Calculated properties

formula	symmetry	system	theory	remark	result
Ga_Al near the Al2O3/Al0.25Ga0.75N(0001) interface	-	4.8 Å deep in a-Al2O3 on Ga-face Al0.25Ga0.75N (0001), interface 1, 4 O neighbours	r2SCAN	one site in one model; the same calculation in HSE06 missed its lab check	effective correlation energy U_eff at charge state -1 -0.61 eV
Rh(CH2CHCH2)3* dissociation into Rh(CH2CHCH2)2* and CH2CHCH2* on Rh(100)	-	-	harmonic transition-state theory on rev-vdW-DF2	this method missed its lab check on barriers; the path may not begin at the reactant's pose; it probably has a faster way to split; the saddle is mainly another motion than the bond's breaking	300 °C reverse rate constant per site at unit coverages, log10(k/s⁻¹) 6.1; log10 of the reactive sticking coefficient at 300 °C 0.0
aluminium	Fm-3m	random substitution of aluminum by magnesium, N_defects/N_sites = 12.0/100	PBEsol	-	DOS at E_F 0.39 states/(eV atom)
nickel disilicide	Fm-3m	Mo(i) migration	r2SCAN	-	Bader charge of Mo in the lowest-energy configuration 0.14 e; Mo magnetic moment in the lowest-energy configuration 0 μB; ΔV_rel (ground state) 13.7 Å^3; shortest Mo–Si interatomic distance in the most stable configuration 2.48 Å; shortest Mo–Ni interatomic distance in the most stable configuration 2.76 Å
Al3Ir	P63/mmc	freestanding [2-1-10]-oriented nanowire, 1.6 nm in diameter,, periodic Al42Ir14 cell of 56 atoms, current parallel to the wire, at 300 K	PBEsol on rescaled r2SCAN geometries	not checked against measurements; partly reconstructed from the ideal cut; a slightly lower magnetic state may exist	ballistic conductance 7.43 G₀; conductance per unit cross-section in the ballistic limit 0.287 ×10¹⁵ S/m²; ballistic conductance per area normalized to the bulk value 1.07; conductivity relative to bulk at the same constant relaxation time 0.668
In-Ga-Zn oxide (amorphous, 1:4:1 metal atomic ratio)	-	O atom (bonded to 1 In, 1 Ga and 1 Zn; 2.66 Å from the defect) at interstitial H (charge +1; as a hydroxyl; nearest metals Ga at 2.4 Å, In at 2.8 Å, Ga at 2.8 Å, Ga at 3.0 Å and In at 3.1 Å)	HSE06 on r2SCAN geometries	such values missed their lab check; a learned potential made the glass	¹⁷O NMR quadrupolar coupling parameter C_Q -4.17 MHz
LiF(100) surface	-	ligand transfer F* + Si(CH3)3(OCH3) → OCH3* + SiF(CH3)3, which hands OCH3 to a top Li atom (originally bonded to 5 F), 1.18 nm² slab cell	ωB97M-V//r2SCAN+rVV10	not checked against measurements; a surface atom is also pulled from its site	E(adsorbed products) − E(separated reactants) 1.54 eV
thermal Co(EtCp)2/O2/NH3 ALD of Co on Co(0001)	-	doses: 10 Pa for 2 s then 100 Pa for 10 s then 100 Pa for 10 s, with 5 s purges	a mean-field microkinetic model on rev-vdW-DF2 (worse than guessing on published processes)	this model missed its lab check; may miss an oxide, with no Hubbard U; the model has no sink for the precursor's carbon, so any that stays limits growth; saturation is unsure, as dense layers rebuild the surface; self-limited growth	net Co atom uptake per ALD cycle at 300 °C 1.4 atoms/nm²; net Co atom uptake per ALD cycle at 400 °C 1.3 atoms/nm²
hydrolysis of Si(OSiH3)3–OSiH3 (a cluster mimicking SiO2) at the Si–O bond promoted by NH3(aq)	-	with 3 extra explicit water molecules and 1 M etchant, via an associative route	LC-ωPBE-D3(BJ)/SMD//B3LYP-D4	this method missed its lab check	Gibbs free energy of activation ΔG‡ at 25 °C for the greatest climb from the reactants or any previously reached minimum 67.8 kJ mol⁻¹; common logarithm of the transition-state theory (TST) rate per bond per second in 1 molar etchant at 25 °C 0.9
O vacancy in the interfacial region of orthorhombic HfO2(100) on amorphous Al2O3	-	at a depth of 2.1 Å inside the orthorhombic HfO2, measured from interface 2, with 3 Hf nearest neighbours	HSE06	one site in one model; this method missed its lab check	ε(+2/+1) − E_VBM (orthorhombic HfO2) 3.64 eV; E_C − ε(+2/+1) for orthorhombic HfO2 2.39 eV; E_t − E_v (+2/+1), a-Al2O3 3.12 eV; trap depth below the conduction band of amorphous Al2O3, +2/+1 transition 2.32 eV; ε(+1/0) − E_VBM (orthorhombic HfO2) 3.95 eV; E_C − ε(+1/0) for orthorhombic HfO2 2.08 eV
clean (110) surface of molybdenum	-	Ni atom (bonded to 3 C, and to 4 Mo of the surface) of intact adsorbed NiCp2, coverage 0.89 × 10¹⁴ cm⁻²	r2SCAN ΔSCF on r2SCAN+rVV10 geometries	not checked against measurements; partly dissociated, with a bond stretched by over 18%; at best metastable, as a reacted form is lower; less sure for a transition metal in a compound	E_B(Ni 2p3/2) + Φ(adsorbate-free surface) − E_B(Ni 2p3/2 of Ni bonded to 4 C in gas-phase Ni(CO)4) -4.42 eV; Ni 2p3/2 binding-energy shift excluding final-state relaxation, with the pre-adsorption surface work function added (reference: Ni bonded to 4 C in gas-phase Ni(CO)4) -1.68 eV; final-state (FS) term of the Ni 2p3/2 CLS (ref. Ni bound to 4 C in Ni(CO)4 gas, adsorbate-free surface WF added) -2.74 eV
4H-SiC	P63mc	interstitial N next to interstitial N, in its lowest form at each charge	DD-r2SCAN	not checked against measurements	Ω_rel at q = 0 18.4 Å^3; strain derivative of the formation energy in charge state 0 under tensile biaxial strain in the (001) plane -516 meV/%; strain derivative of the defect formation energy for uniaxial stress along [100] (tensile strain positive), charge state 0, minimum over defect orientations -397 meV/%; maximum ∂E_form/∂ε over orientations, uniaxial tension along [100] with lateral relaxation, charge state 0 -94 meV/%
a-Ga-Zn-O (cation ratio Ga:Zn = 1:2)	-	O atom (bonded to 4 Zn at 1.92 to 2.07 Å), defect-free, melt-quenched sample 6	r2SCAN	such values missed their lab check; a learned potential made the glass; the sign means little, as η is near 1	¹⁷O NMR quadrupolar coupling parameter C_Q -1.55 MHz; EFG asymmetry parameter η 0.90
magnesium monoxide	-	gallium-on-magnesium substitution, in the q = +1 charge state	HSE06 (partly with r2SCAN force constants) + T-matrix	not checked against measurements; the defect's scattering is probably a little low; a charged defect's resonance can depend on the cell's size	lowest resonant phonon-scattering frequency, sharp or broad, from the scattering phase shifts 6.1 THz
rutile titanium(IV) oxide	P42/mnm	platinum-on-titanium substitution, charge -1, spin 1/2, about D2h symmetry, nucleus: O with 2 Ti at 1.87 to 1.88 Å and 1 Pt at 2.08 Å, 2.08 Å from the atom with the most spin, mean of 2 alike	r2SCAN on HSE06 geometries	in a test radical the isotropic part was over 25% off the all-electron value	a_iso(¹⁷O) -72.9 MHz; anisotropic ¹⁷O hyperfine coupling constant b (A∥ = a + 2b) -2.98 MHz
gaseous MoS	-	name: molybdenum monosulfide	G0W0@ωB97X-D3(BJ)//ωB97X-D3(BJ)	not checked against measurements	ionization energy of occupied level 7, counted from the highest, degenerate levels grouped 10.3 eV; ionization energy of occupied level 8, counted from the highest, degenerate levels grouped 10.5 eV; ionization energy of occupied level 9, counted from the highest, degenerate levels grouped 10.8 eV; ionization energy of occupied level 10, counted from the highest, degenerate levels grouped 19.6 eV
alpha-Al2O3	R-3c	Mn on Al's site, charge -1, spin 5/2, about C3 symmetry, nucleus: Mn with 6 O at 1.99 to 2.21 Å, part of the defect and with the most spin	HSE06	not checked against measurements	⁵⁵Mn quadrupole coupling constant C_Q 33.0 MHz; EFG asymmetry parameter η 0.00
Si(111), with one H on each top Si atom, after adsorbing 6.9 H per nm²	-	removal of one surface atom as SiH4(g), 1.15 nm² cell	RPBE//r2SCAN+rVV10	not checked against measurements; a rebuilt layer, which a real surface needn't reach; an upper bound	lowest-energy removal cost among the sites examined, any ligands taken off the surface 0.45 eV
wurtzite AlN	P63mc	Co on Al's site, charge +1, 5 unpaired electrons, no free-carrier scattering, 1e20 defects/cm³	PBEsol (partly with r2SCAN force constants) + T-matrix and Boltzmann transport	the same calculation in r2SCAN missed its lab check on dopants that give free carriers; leaves out scattering by the defect's spin or reorientation	average inverse relaxation time for phonon-defect scattering at 2 THz (mass term only) 0.21 ns⁻¹; average inverse relaxation time for phonon-defect scattering at 3 THz (mass term only) 1.3 ns⁻¹; average inverse relaxation time for phonon-defect scattering at 4 THz (mass term only) 6.1 ns⁻¹; average inverse relaxation time for phonon-defect scattering at 6 THz (mass term only) 88 ns⁻¹; average inverse relaxation time for phonon-defect scattering at 8 THz (mass term only) 50 ns⁻¹; average inverse relaxation time for phonon-defect scattering at 12 THz (mass term only) 40 ns⁻¹
dititanium nitride	P42/mnm	B(i) migration, B2H6/H2 atmosphere with 1 bar of each gas, along the fastest direction [001], extrapolated from the dilute regime assuming no compound forms	RPBE + harmonic transition-state theory on rescaled r2SCAN geometries and vibrations	not checked against measurements; one saddle of the network is mostly a move of host atoms, with an assumed prefactor; beyond the dilute limit, so only a formal value	base-10 logarithm of the permeability in atoms per meter per second at 400 °C 19.3; base-10 logarithm of the permeability in atoms per meter per second at 800 °C 22.4
3C-SiC (F-43m) with Mn on 3.12% of the C sites (1.5×10²¹ cm⁻³)	-	periodic array of neutral dopants, at the undoped r2SCAN lattice, site symmetry m, no spin-orbit coupling	LAK on r2SCAN geometries	not checked against measurements; another form is close in energy, and other methods may prefer it; the valence band edge is ill-defined	computed mean energy of the third-lowest minority-spin Mn d level in the gap (above the valence band edge) 1.62 eV; computed bottom of the third-lowest minority-spin Mn d level in the gap (above the valence band edge) 1.53 eV; computed top of the third-lowest minority-spin Mn d level in the gap (above the valence band edge) 1.74 eV; filling of the third-lowest minority-spin Mn d level in the gap 100 %; share on Mn of the third-lowest minority-spin Mn d level in the gap 66 %
Langmuir–Hinshelwood step cyclo[CH(O)CHCH2CH2CHCH](a) + O(a) → cyclo[CH(O)CHCHCH2CHCH](a) + OH(a) over Ir(100)	-	-	harmonic transition-state theory on rev-vdW-DF2	this method missed its lab check on barriers	200 °C forward rate constant per site at unit coverages, log10(k/s⁻¹) 2.7; 300 °C forward rate constant per site at unit coverages, log10(k/s⁻¹) 4.5; 400 °C forward rate constant per site at unit coverages, log10(k/s⁻¹) 5.7; 300 °C reverse rate constant per site at unit coverages, log10(k/s⁻¹) -0.3
slab model of the antipolar orthorhombic Pbca HfO2 (201) surface (free-standing, 8 cation layers)	-	top and bottom surfaces each with 3 H2O added per 74 Å², Miller indices of the 10.0 × 5.2 × 5.0 Å cell	r2SCAN+rVV10	not checked against measurements; sensitive to the arrangement of H	average bond length d_avg in cation layer 1 counted from the side where the vacuum level is higher 2.077 Å; average bond length d_avg in cation layer 2 counted from the side where the vacuum level is higher 2.133 Å; average bond length d_avg in cation layer 3 counted from the side where the vacuum level is higher 2.132 Å; average bond length d_avg in cation layer 4 counted from the side where the vacuum level is higher 2.132 Å; average bond length d_avg in cation layer 5 counted from the side where the vacuum level is higher 2.132 Å; average bond length d_avg in cation layer 6 counted from the side where the vacuum level is higher 2.132 Å
SiICH3 adsorbed on Si-terminated ZrSi2(021) (c < a < b)	-	-	rev-vdW-DF2	-	adsorbate net charge from Bader charge analysis -0.09 e; ΔΦ_ads at an area of 0.92 nm² per adsorbate -0.32 eV; wavenumber of the stiffest harmonic adsorbate mode 3028 cm^-1